Task: estimate the r2SCAN result for interstitial H at the Σ3 (111)[1-10] symmetric tilt grain boundary in diamond-cubic Si (most stable interstitial site, charge +1, one solute atom per 1.16 nm²) (remark: not checked against measurements; no finite-size charge correction).
Answer: solute segregation energy, referenced to an interstitial site in bulk Si (negative values favour segregation) -0.08 eV